DFT results

compound & symmetry & case & functional & remark & result \\
\hline
Hf2S & P63/mmc & Br substituting for S, 1 in 8 & optB88-vdW & - & mean density of states in a window of roughly ±0.4 eV centred on E$_F$ 0.505 states/eV per atom \\
tetragonal Ag$_3$Ta & I4/mmm & - & DFT-PBE & - & mean density of states in a window of roughly ±0.4 eV centred on E$_F$ 0.486 states/eV per atom \\
monoclinic Hf$_3$Mo$_2$N$_4$Ti$_3$ & C2 & - & DFT-PBEsol & - & mean density of states in a window of roughly ±0.4 eV centred on E$_F$ 0.581 states/eV per atom; formation energy referenced to the Imm2 phases of Ti$_3$MoN$_2$ and Hf$_3$MoN$_2$ 12.52 meV atom⁻¹ \\
tetragonal OPd$_4$Se$_3$ & I-42m & - & DFT-PBEsol & doubtful & mean density of states in a window of roughly ±0.4 eV centred on E$_F$ 0.431 states/eV per atom \\
trigonal NbSSe$_3$W & P3m1 & phosphorus substituting for sulfur (PS), on 1 of 4 sublattice sites & PBE+D3(BJ) & - & mean density of states in a window of roughly ±0.4 eV centred on E$_F$ 0.479 states/eV per atom \\
Pt10In2AsP & Pmmm & - & TPSS & - & mean density of states in a window of roughly ±0.4 eV centred on E$_F$ 0.233 states/eV per atom \\
YCuAsP & P4/nmm & Pb substituting for As, 25% Pb & DFT-r2SCAN & doubtful & mean density of states in a window of roughly ±0.4 eV centred on E$_F$ 0.258 states/eV per atom \\
Mo6RhNi & Pm-3 & - & DFT-r2SCAN & - & mean density of states in a window of roughly ±0.4 eV centred on E$_F$ 1.110 states/eV per atom \\
Pt4Ge3Si3 & P-6m2 & neutral Ge vacancy (6-fold site), 30-atom cell & DFT-PBE & - & mean density of states in a window of roughly ±0.4 eV centred on E$_F$ 0.351 states/eV per atom \\
hexagonal B$_2$Ru$_3$Y & P6/mmm & neutral yttrium monovacancy (VY), calculated in a cell of 36 atoms & DFT-r2SCAN & - & mean density of states in a window of roughly ±0.4 eV centred on E$_F$ 0.724 states/eV per atom \\
NbWS2Se2 & - & sheet & DFT-PBEsol & doubtful & mean density of states in a window of roughly ±0.4 eV centred on E$_F$ 0.481 states/eV per atom \\
rhombohedral CNTi$_2$ & R-3m & neutral carbon monovacancy (VC), calculated in a cell of 28 atoms & DFT-PBEsol & - & mean density of states in a window of roughly ±0.4 eV centred on E$_F$ 0.316 states/eV per atom \\
orthorhombic HfSi$_4$TiW$_2$ & Pmm2 & - & PBE+SOC & - & mean density of states in a window of roughly ±0.4 eV centred on E$_F$ 0.512 states/eV per atom \\
NbSnS2Se2 & P3m1 & Fe substituting for Nb, 1 in 4 & rev-vdW-DF2 & doubtful & mean density of states in a window of roughly ±0.4 eV centred on E$_F$ 0.293 states/eV per atom \\
rhombohedral CGe$_2$Sn & R3m & gallium substituting for germanium (GaGe) (next to 3 Ge and 1 Sn), on 1 of 14 sublattice sites & DFT-PBE & - & mean density of states in a window of roughly ±0.4 eV centred on E$_F$ 0.108 states/eV per atom \\
tetragonal NiPd$_2$PtSi$_4$ & P4mm & antimony substituting for silicon (SbSi) (next to 4 Ni, 1 Pd, 1 Pt and 4 Si), doped with 6.25% antimony and biaxially strained by -2.4% in the (001) plane & DFT (LDA) & - & mean density of states in a window of roughly ±0.4 eV centred on E$_F$ 0.312 states/eV per atom \\